First-principles data

Q: What does LAK ΔSCF on r2SCAN geometries give for a Ga atom (neighbours O at 1.84, 1.85 and 1.85 Å; H at 1.56 Å; nearest metal Ga at 2.96 Å; 1.56 Å from the defect) at interstitial H (charge -1; as H on metal; nearest metals Ga at 1.6 Å, Zn at 1.8 Å, Ga at 3.1 Å, In at 3.2 Å and Ga at 3.3 Å) in amorphous In-Ga-Zn oxide (In:Ga:Zn = 1:3:2) (remark: not checked against measurements; a learned potential made the glass; usually not the lowest form at this charge; without the cell's charged background, about 0.2 eV higher per unit of positive charge)?
A: The Ga 2p chemical shift in binding energy, referenced to the average of all Ga sites in the defect-free film is -0.09 eV.

Q: What does r2SCAN ΔSCF give for a Ga atom (neighbours O at 1.82, 1.88, 1.91 and 1.94 Å; nearest metal Zn at 2.89 Å; 2.55 Å from the defect) at interstitial H (charge +1; as a hydroxyl; nearest metals In at 2.5 Å, In at 2.5 Å, Ga at 2.5 Å, Ga at 2.5 Å and In at 2.9 Å) in amorphous InGaZnO_x (In/Ga/Zn molar ratio 2/1/1) (remark: not checked against measurements; a learned potential made the glass; without the cell's charged background, about 0.2 eV higher per unit of positive charge)?
A: The Ga 2p chemical shift in binding energy, referenced to the average of all Ga sites in the defect-free film is 0.78 eV.

Q: What does LAK ΔSCF on r2SCAN geometries give for a Ga atom (neighbours O at 1.81, 1.89, 2.10 and 2.14 Å; H at 1.60 Å; nearest metal Ga at 2.96 Å; 1.6 Å from the defect) at interstitial H (charge -1; as H on metal; nearest metals Ga at 1.6 Å, Zn at 1.8 Å, Ga at 2.9 Å, Ga at 3.2 Å and Zn at 3.2 Å) in amorphous Ga-Zn oxide (Ga:Zn = 2:1) (remark: not checked against measurements; a learned potential made the glass; usually not the lowest form at this charge; without the cell's charged background, about 0.2 eV higher per unit of positive charge)?
A: The Ga 2p chemical shift in binding energy, referenced to the average of all Ga sites in the defect-free film is -0.34 eV.

Task: estimate the r2SCAN ΔSCF result for a Ga atom (neighbours O at 1.82, 1.87 and 1.90 Å; H at 1.65 Å; nearest metal In at 3.23 Å; 1.65 Å from the defect) at an O vacancy holding two H (charge +2; as one H on metal and a hydroxyl; the missing O was bonded to 2 In, 1 Ga and 1 Zn; nearest metals Zn at 1.8 Å, Ga at 1.9 Å, In at 2.8 Å, In at 2.8 Å and In at 3.2 Å) in amorphous InGaZnO_x (In/Ga/Zn molar ratio 3/2/1) (remark: not checked against measurements; a learned potential made the glass; without the cell's charged background, about 0.2 eV higher per unit of positive charge).
Answer: Ga 2p chemical shift in binding energy, referenced to the average of all Ga sites in the defect-free film 0.30 eV

Q: What does LAK ΔSCF on r2SCAN geometries give for a Ga atom (neighbours O at 1.82, 1.86 and 1.90 Å; H at 1.53 Å; nearest metal In at 3.00 Å; 1.53 Å from the defect) at an O vacancy holding one H (charge -1; as H on metal; the missing O was bonded to 2 In and 2 Ga; nearest metals In at 1.6 Å, In at 2.0 Å, Ga at 2.2 Å, Ga at 3.0 Å and Ga at 3.3 Å) in amorphous In-Ga oxide (In:Ga = 2:1) (remark: not checked against measurements; a learned potential made the glass; it may ionize in a larger cell; metals trap two of the electrons, and in HSE06 such forms are almost never as stable as charge +1; includes a lasting rearrangement of the glass; without the cell's charged background, about 0.2 eV higher per unit of positive charge)?
A: The Ga 2p chemical shift in binding energy, referenced to the average of all Ga sites in the defect-free film is -0.61 eV.

Task: estimate the HSE06 ΔSCF result for a Ga atom (bonded to 3 N at 1.92 to 1.95 Å and 1 O at 1.97 Å; 4.0 Å from the defect's centre; 0.9 Å into the GaN from the interface at the Ga face (0001) of GaN) at an O vacancy (charge +2; 2.5 Å into the amorphous HfO2 from the interface at the Ga face (0001) of GaN) in a stack of HfO2 on GaN(0001) (remark: atoms' shifts narrowly missed their lab check; one small model of the interface).
Answer: Ga 2p core-level shift relative to the mean binding energy inside defect-free GaN 0.73 eV

Q: What does PBEsol ΔSCF on r2SCAN geometries give for scandium at the gallium position in GaP (charge 0, atom: Ga with 4 P at 2.36 Å, 5.4 Å from the defect) (remark: such values missed their lab check, which had only other elements; one k-point can split like atoms by about 0.3 eV)?
A: The Ga 2p binding energy shift with respect to the pristine bulk is 0.01 eV.

Q: What does r2SCAN ΔSCF give for a Ga atom (with a share of the trapped electrons; neighbours O at 1.91, 1.93 and 1.96 Å; nearest metal Zn at 2.55 Å; 1.65 Å from the defect) at an O vacancy with one H 2.5 Å away (charge -1; as H on metal; the missing O was bonded to 1 Ga and 2 Zn; the metals nearest to the vacant site are Zn at 1.3 Å, Ga at 1.7 Å, Ga at 2.8 Å, Zn at 2.9 Å and Zn at 3.4 Å) in amorphous In-Ga-Zn oxide (In:Ga:Zn = 1:3:6) (remark: not checked against measurements; a learned potential made the glass; metals trap two of the electrons, and in HSE06 such forms are almost never as stable as charge +1; without the cell's charged background, about 0.2 eV higher per unit of positive charge)?
A: The Ga 2p chemical shift in binding energy, referenced to the average of all Ga sites in the defect-free film is -0.48 eV.

Task: estimate the LAK ΔSCF on r2SCAN geometries result for a Ga atom (with a share of the trapped electrons; neighbours O at 1.85, 1.87 and 1.89 Å; nearest metal Ga at 2.46 Å; 1.64 Å from the defect) at an O vacancy with one H 2.2 Å away (charge -1; as H on metal; the missing O was bonded to 2 Ga and 2 Zn; the metals nearest to the vacant site are Ga at 1.4 Å, Ga at 1.6 Å, Zn at 2.1 Å, Zn at 2.6 Å and Zn at 2.7 Å) in amorphous Ga-Zn oxide (Ga:Zn = 1:1) (remark: not checked against measurements; a learned potential made the glass; metals trap two of the electrons; without the cell's charged background, about 0.2 eV higher per unit of positive charge).
Answer: Ga 2p chemical shift in binding energy, referenced to the average of all Ga sites in the defect-free film -0.74 eV

Q: What does LAK ΔSCF on r2SCAN geometries give for a Ga atom (neighbours O at 1.83, 1.90, 1.91 and 1.94 Å; H at 1.74 Å; nearest metal In at 3.08 Å; 1.74 Å from the defect) at an O vacancy holding one H (charge +1; as H on metal; the missing O was bonded to 2 In and 2 Ga; nearest metals In at 2.1 Å, Ga at 2.2 Å, Ga at 2.4 Å, In at 2.5 Å and Zn at 2.9 Å) in amorphous InGaZnO_x (In/Ga/Zn molar ratio 2/3/1) (remark: not checked against measurements; a learned potential made the glass; without the cell's charged background, about 0.2 eV higher per unit of positive charge)?
A: The Ga 2p chemical shift in binding energy, referenced to the average of all Ga sites in the defect-free film is -0.18 eV.

Q: What does HSE06 ΔSCF on r2SCAN geometries give for a Ga atom (neighbours O at 1.86, 1.87, 1.88, 1.95 and 2.06 Å; nearest metal Ga at 3.02 Å) in amorphous In-Ga-O with In:Ga = 1:2 (defect-free, melt-quenched sample 8) (remark: not checked against measurements; a learned potential made the glass)?
A: The Ga 2p chemical shift in binding energy, referenced to the average of all Ga sites in the defect-free film is -0.27 eV.

Task: estimate the PBEsol ΔSCF on HSE06 geometries result for a Ga atom (bonded to 5 O at 1.84 to 2.11 Å; 3.0 Å from the defect's centre; at the interface) at an O vacancy with added N (charge +3; spin moment 2 μB; 1.1 Å into the amorphous In3GaZn2O8 from the interface) in a stack of amorphous Al2O3 on amorphous In3GaZn2O8 (remark: atoms' shifts narrowly missed their lab check; one small model of the interface; the mean of any spin-split line; includes a wider rearrangement of the stack; atoms move off their sites).
Answer: ΔBE (Ga 2p, same atom, with defect minus without) 0.69 eV

Q: What does r2SCAN ΔSCF give for a Ga atom (with a share of the trapped electrons; neighbours O at 1.89, 1.90 and 1.90 Å; nearest metal Ga at 2.44 Å; 3.6 Å from the defect) at interstitial H (charge -1; as a hydroxyl; nearest metals Ga at 2.4 Å, Ga at 2.5 Å, Ga at 2.6 Å, Ga at 2.6 Å and Ga at 2.9 Å) in Ga2O3 with an amorphous structure (remark: not checked against measurements; a learned potential made the glass; metals trap two of the electrons; includes a lasting rearrangement of the glass; without the cell's charged background, about 0.2 eV higher per unit of positive charge)?
A: The Ga 2p chemical shift in binding energy, referenced to the average of all Ga sites in the defect-free film is -0.06 eV.

Task: estimate the r2SCAN ΔSCF on HSE06 geometries result for a Ga atom (bonded to 3 N at 1.97 to 2.08 Å and 1 Ga at 2.67 Å; 1.8 Å from the defect's centre; 0.9 Å into the GaN from the interface at the Ga face (0001) of GaN) at an N vacancy (charge -1; 1.6 Å into the GaN from the interface at the Ga face (0001) of GaN) in a stack of pseudomorphic Al0.25Ga0.75N on GaN(0001) (remark: atoms' shifts narrowly missed their lab check; one small model of the interface; the alloy is an ordered stand-in).
Answer: Ga 2p core-level shift relative to the mean binding energy inside defect-free GaN -0.79 eV

Q: What does LAK ΔSCF on r2SCAN geometries give for a Ga atom (with a share of the trapped electrons; neighbours O at 1.89, 1.92 and 1.92 Å; H at 2.13 Å; nearest metal Ga at 2.39 Å; 1.44 Å from the defect) at an O vacancy holding one H (charge -1; as H on metal; the missing O was bonded to 1 In and 2 Ga; nearest metals Ga at 1.4 Å, Ga at 1.6 Å, In at 2.4 Å, Ga at 2.9 Å and Ga at 3.4 Å) in amorphous In-Ga-O with In:Ga = 1:5 (remark: not checked against measurements; a learned potential made the glass; metals trap two of the electrons, and in HSE06 such forms are almost never as stable as charge +1; without the cell's charged background, about 0.2 eV higher per unit of positive charge)?
A: The Ga 2p chemical shift in binding energy, referenced to the average of all Ga sites in the defect-free film is -0.64 eV.

Q: What does HSE06 ΔSCF give for a Ga atom (bonded to 3 N at 2.01 to 2.04 Å and 1 Si at 2.48 Å; 1.8 Å from the defect's centre; 0.5 Å into the GaN from the interface at the Ga face (0001) of GaN) at an O vacancy (charge 0; 0.7 Å into the amorphous SiO2 from the interface at the Ga face (0001) of GaN) in a stack of SiO2 on the polar faces of GaN (remark: atoms' shifts narrowly missed their lab check; one small model of the interface)?
A: The ΔBE (Ga 2p, same atom, with defect minus without) is -0.88 eV.

Q: What does PBEsol ΔSCF on r2SCAN geometries give for mercury at the gallium position in GaAs (charge -1, atom: Ga with 4 As at 2.41 to 2.46 Å, 4.0 Å from the defect) (remark: such values missed their lab check, which had only other elements; one k-point can split like atoms by about 0.3 eV)?
A: The Ga 2p binding energy shift with respect to the pristine bulk is -0.27 eV.

Task: estimate the HSE06 ΔSCF on r2SCAN geometries result for a Ga atom (with a share of the trapped electrons; neighbours O at 1.85, 1.88 and 1.95 Å; nearest metal Zn at 2.50 Å; 1.69 Å from the defect) at an O vacancy with one H 2.2 Å away (charge -1; as H on metal; the missing O was bonded to 1 Ga and 2 Zn; the metals nearest to the vacant site are Zn at 1.6 Å, Ga at 1.7 Å, Zn at 1.7 Å, Zn at 2.7 Å and Zn at 3.3 Å) in amorphous InGaZnO4 (remark: not checked against measurements; a learned potential made the glass; it may ionize in a larger cell; metals trap two of the electrons, and in HSE06 such forms are almost never as stable as charge +1; without the cell's charged background, about 0.2 eV higher per unit of positive charge).
Answer: Ga 2p chemical shift in binding energy, referenced to the average of all Ga sites in the defect-free film -0.85 eV

Task: estimate the HSE06 ΔSCF on r2SCAN geometries result for arsenic at the nitrogen position paired with lithium at the gallium position in GaN (charge -2, atom: Ga with 3 N at 1.96 Å and 1 As at 2.26 Å, 2.3 Å from the defect) (remark: such values missed their lab check, which had only other elements).
Answer: Ga 2p binding energy shift with respect to the pristine bulk -1.05 eV

Task: estimate the r2SCAN ΔSCF on HSE06 geometries result for a Ga atom (bonded to 3 N at 1.86 to 1.87 Å; 3.2 Å from the defect's centre; 1.4 Å into the GaN from the interface at the Ga face (0001) of GaN) at an O vacancy with added 2 H (charge +4; 1.7 Å into the amorphous Al2O3 from the interface at the Ga face (0001) of GaN) in a stack of GaN(0001)–Al2O3 interface structure (remark: atoms' shifts narrowly missed their lab check; one small model of the interface; the glass has partly ordered; includes a wider rearrangement of the stack; the passivant doesn't stay bonded at the defect).
Answer: ΔBE (Ga 2p, same atom, with defect minus without) 1.97 eV

Q: What does LAK ΔSCF on r2SCAN geometries give for a Ga atom (with a share of the trapped electrons; neighbours O at 1.90, 1.90, 2.02 and 2.18 Å; nearest metal In at 2.65 Å; 1.71 Å from the defect) at an O vacancy with one H 3.3 Å away (charge -1; as H on metal; the missing O was bonded to 1 In and 2 Ga; the metals nearest to the vacant site are In at 1.5 Å, Ga at 1.7 Å, Ga at 2.7 Å, Ga at 3.5 Å and In at 3.7 Å) in amorphous In-Ga oxide (In:Ga = 1:1) (remark: not checked against measurements; a learned potential made the glass; metals trap two of the electrons, and in HSE06 such forms are almost never as stable as charge +1; without the cell's charged background, about 0.2 eV higher per unit of positive charge)?
A: The Ga 2p chemical shift in binding energy, referenced to the average of all Ga sites in the defect-free film is -0.36 eV.

Q: What does r2SCAN ΔSCF give for a Ga atom (with a share of the trapped electrons; neighbours O at 1.84, 1.84 and 1.87 Å; nearest metal Ga at 2.40 Å; 1.68 Å from the defect) at an O vacancy (charge 0; the missing O was bonded to 2 Ga and 1 Zn; nearest metals Ga at 1.6 Å, Ga at 1.7 Å, Zn at 2.6 Å, Ga at 3.0 Å and Ga at 3.3 Å) in amorphous Ga-Zn oxide (Ga:Zn = 5:1) (remark: not checked against measurements; a learned potential made the glass)?
A: The Ga 2p chemical shift in binding energy, referenced to the average of all Ga sites in the defect-free film is -0.70 eV.